[PBEsol on HSE06 geometries] zinc-blende SiGe (space group F-43m), B on Si's site next to interstitial F, an ordered alloy, charge -1, spin 1/2, about C3v symmetry, nucleus: F with 1 B at 1.43 Å, part of the defect, 2.2 Å from the atom with the most spin (remark: this charge is never the stable one; probably depends on the cell's size; in a test radical the isotropic part was over 25% off the all-electron value): ¹⁹F isotropic hyperfine interaction A_iso = 266 MHz, ¹⁹F axial hyperfine parameter (A∥ − a_iso)/2 = 14.6 MHz
[DFT-HSE06] A-type lanthanum(III) oxide, F-for-O substitution next to a Hf-for-La substitution, charge -1, spin 1/2, on the O site with 6 La at a mean 2.73 Å, about C1 symmetry, nucleus: F with 5 La at 2.59 to 2.95 Å and 2 O at 2.92 to 2.97 Å, part of the defect, 2.76 Å from the atom with the most spin (remark: the cell is far too small for this state; in a test radical the isotropic part was over 25% off the all-electron value): ¹⁹F isotropic hyperfine interaction A_iso = 6.51 MHz, ¹⁹F axial hyperfine parameter (A∥ − a_iso)/2 = 0.65 MHz
[r2SCAN on HSE06 geometries] hafnium zirconate (space group Pc), F-for-O substitution next to a Ti-for-Hf substitution, polar orthorhombic phase, Hf and Zr in alternate (001) planes, charge -1, spin 1, on the O site with 2 Hf and 1 Zr at a mean 2.11 Å, about C1 symmetry, nucleus: F with 1 Ti at 2.19 Å, 1 Hf at 2.23 Å, 1 Zr at 2.24 Å and 1 O at 2.47 Å, part of the defect, 2.19 Å from the atom with the most spin (remark: in a test radical the isotropic part was over 25% off the all-electron value): ¹⁹F isotropic hyperfine interaction A_iso = 6.85 MHz, ¹⁹F axial hyperfine parameter (A∥ − a_iso)/2 = -2.65 MHz
[DD-PBE0 on HSE06 geometries] 4H-carborundum, F-for-C substitution next to a Ti-for-Si substitution, 4H polytype, charge 0, spin 1/2, on the hexagonal site of Si and the quasi-cubic site of C, about Cs symmetry, nucleus: F with 1 Si at 1.62 Å and 1 Ti at 2.02 Å, part of the defect, 2.02 Å from the atom with the most spin: ¹⁹F isotropic hyperfine interaction A_iso = 34.5 MHz, ¹⁹F axial hyperfine parameter (A∥ − a_iso)/2 = 65.8 MHz, Voronoi atomic spin population ρ = 0.060 electrons
[PBEsol on HSE06 geometries] hexagonal gallium(III) nitride, F-for-N substitution next to a F-for-N substitution, charge +1, spin 1/2, about C1 symmetry, nucleus: F with 2 Ga at 1.94 to 2.02 Å and 1 F at 2.22 Å, part of the defect, 4.18 Å from the atom with the most spin (remark: this charge is never the stable one; rough, as it's sensitive to the k-mesh; in a test radical the isotropic part was over 25% off the all-electron value): ¹⁹F isotropic hyperfine interaction A_iso = 9.77 MHz, ¹⁹F axial hyperfine parameter (A∥ − a_iso)/2 = 0.77 MHz
[DD-PBE0 on HSE06 geometries] α-Al2O3 (space group R-3c), F on O's site next to Zn on Al's site, charge -1, spin 1/2, about C1 symmetry, nucleus: F with 2 Al at 1.75 to 2.10 Å and 1 Zn at 2.06 Å, part of the defect, 2.06 Å from the atom with the most spin (remark: this charge is never the stable one): ¹⁹F isotropic hyperfine interaction A_iso = 1961 MHz, ¹⁹F axial hyperfine parameter (A∥ − a_iso)/2 = 158 MHz, Voronoi atomic spin population ρ = 0.155 electrons
[DD-PBE0 on HSE06 geometries] monoclinic gallia, F-for-O substitution next to a Li-for-Ga substitution, charge 0, spin 1/2, on the Ga site with 4 O at a mean 1.84 Å and the O site with 3 Ga at a mean 1.91 Å, about C1 symmetry, nucleus: F with 1 Li at 1.93 Å and 2 Ga at 2.02 to 2.03 Å, part of the defect, 3.01 Å from the atom with the most spin: ¹⁹F isotropic hyperfine interaction A_iso = -0.82 MHz, ¹⁹F axial hyperfine parameter (A∥ − a_iso)/2 = 4.69 MHz, Voronoi atomic spin population ρ = 0.001 electrons
[DD-PBE0 on HSE06 geometries] HfO2 (space group Pca21), F on O's site next to Ti on Hf's site, charge +2, spin 1/2, on the O site with 3 Hf at a mean 2.10 Å, about C1 symmetry, nucleus: F with 2 Hf at 2.10 to 2.22 Å and 1 Ti at 2.47 Å, part of the defect, 2.77 Å from the atom with the most spin (remark: the electron may be partly the host's own): ¹⁹F isotropic hyperfine interaction A_iso = -8.73 MHz, ¹⁹F axial hyperfine parameter (A∥ − a_iso)/2 = 1.47 MHz, Voronoi atomic spin population ρ = -0.002 electrons